crystal  symmetry  case  lab value  functional  remark  result
IrCu3Al8  C222  +1% biaxial strain in the (001) plane  -  PW91  -  mean density of states in a window of roughly ±0.4 eV centred on E_F 0.388 states/eV per atom
Ni3B  Pnma, #62  +2.4% uniaxial strain along [010]  -  SCAN  -  mean density of states in a window of roughly ±0.4 eV centred on E_F 0.838 states/eV per atom
Sn4SSe4Te3  Pm, #6  -  -  rVV10  -  mean density of states in a window of roughly ±0.4 eV centred on E_F 0.406 states/eV per atom
MoTiS2Se2  P3m1, #156  +1% uniaxial strain along [11-20]  -  PBE+D3(BJ)  doubtful: the average over energy may be far from the value at the Fermi level itself, and can even change the other way  mean density of states in a window of roughly ±0.4 eV centred on E_F 0.288 states/eV per atom
FeMo2  P-3m1  P-3m1 order with 42% unlike pairs  -  MS2  -  mean density of states in a window of roughly ±0.4 eV centred on E_F 0.786 states/eV per atom; spin polarization P close to the Fermi level 13.07 %; maximum local spin moment 2.318 μ_B; relative energy taking the P-3m1 atomic ordering with 67% unlike-species pairs as zero 23.04 meV per atom
WPO5  Pnma, #62  +1% biaxial strain in the (001) plane, other dimensions held  -  GGA-PBE  doubtful  mean density of states in a window of roughly ±0.4 eV centred on E_F 0.366 states/eV per atom
La-123 (Cu3LaBa2O7)  -  +1.6% biaxial strain in the (001) plane  -  GGA-PBE  doubtful  mean density of states in a window of roughly ±0.4 eV centred on E_F 0.357 states/eV per atom
ordered ZrSe0.25Te1.75  P3m1, #156  on the lattice of Mo4SeTe7  -  DFT-LDA  -  mean density of states in a window of roughly ±0.4 eV centred on E_F 0.871 states/eV per atom
Sn4TaS10  P-3m1, #164  -  -  DFT-LDA  -  mean density of states in a window of roughly ±0.4 eV centred on E_F 0.172 states/eV per atom
Nb2HfN3  P4/mmm, #123  -  -  WC  -  mean density of states in a window of roughly ±0.4 eV centred on E_F 0.449 states/eV per atom
Fe5Si3  P63/mcm  +1% biaxial strain in the (0001) plane  unstrained Fe5Si3 (Mn5Si3 type, P63/mcm): ordered moment 1.05 μB (for Fe, one of two inequivalent Fe sites)  GGA-PBE  -  mean density of states in a window of roughly ±0.4 eV centred on E_F 0.855 states/eV per atom; spin polarization P close to the Fermi level -51.20 %; maximum local spin moment 1.919 μ_B; strain energy per atom 2.813 meV per atom; average in-plane stress (tensile positive) 3.832 GPa
TiWO4  P21/c, #14  -1% uniaxial strain along [100]  -  GGA-PBE  -  mean density of states in a window of roughly ±0.4 eV centred on E_F 0.556 states/eV per atom; strain energy per atom 0.998 meV per atom; stress along the uniaxial loading direction (positive for tension) -2.189 GPa
ordered Cd0.5Zn0.5O  P4mm, #99  -  -  optB86b-vdW  doubtful  mean density of states in a window of roughly ±0.4 eV centred on E_F 0.134 states/eV per atom
cubic Ti2C  -  -  -  r2SCAN meta-GGA  -  mean density of states in a window of roughly ±0.4 eV centred on E_F 0.473 states/eV per atom
Al10Cu2Co2Ir  P4mm, #99  +3% biaxial strain in the (001) plane, other dimensions held  -  RPBE  -  mean density of states in a window of roughly ±0.4 eV centred on E_F 0.468 states/eV per atom; strain energy per atom 18.17 meV per atom; average in-plane stress (tensile positive) 5.523 GPa
GeSi8C3  Cm, #8  -1% uniaxial strain along [001]  -  GFN1-xTB (tight binding)  -  mean density of states in a window of roughly ±0.4 eV centred on E_F 0.163 states/eV per atom; strain energy per atom 0.829 meV per atom; stress along the uniaxial loading direction (positive for tension) -1.466 GPa
AlMn3C  Pm-3m, #221  spins ferromagnetic  AlMn3C (perovskite type, Pm-3m): ordered moment 1.25 μB (for Mn)  DFT-LDA  -  mean density of states in a window of roughly ±0.4 eV centred on E_F 0.899 states/eV per atom; spin polarization P close to the Fermi level -31.22 %; maximum local spin moment 1.606 μ_B
VMnO4  Pmn21, #31  -  -  GGA-PBE  -  mean density of states in a window of roughly ±0.4 eV centred on E_F 0.335 states/eV per atom; spin polarization P close to the Fermi level 75.26 %; maximum local spin moment 2.471 μ_B
TaMg4Ca  P-6m2, #187  -  -  LAK  -  mean density of states in a window of roughly ±0.4 eV centred on E_F 0.740 states/eV per atom
In6Au6Zr3Hf  I-42m, #121  -  -  GGA-PBE  -  mean density of states in a window of roughly ±0.4 eV centred on E_F 0.648 states/eV per atom
MoTi3Se8  P-6m2, #187  on the lattice of W3MoSe8  -  rVV10  -  mean density of states in a window of roughly ±0.4 eV centred on E_F 0.416 states/eV per atom
In8CuAg3  C222, #21  -  -  PBE+D3(BJ)  doubtful  mean density of states in a window of roughly ±0.4 eV centred on E_F 0.323 states/eV per atom
Pt3La4O10  I4/mmm, #139  on the lattice of La4Ni3O10  -  r2SCAN meta-GGA  -  mean density of states in a window of roughly ±0.4 eV centred on E_F 0.157 states/eV per atom
ordered PtGe0.375Si0.625  Cm, #8  on the lattice of Ni8Ge3Si5  -  GGA-PBEsol  -  mean density of states in a window of roughly ±0.4 eV centred on E_F 0.206 states/eV per atom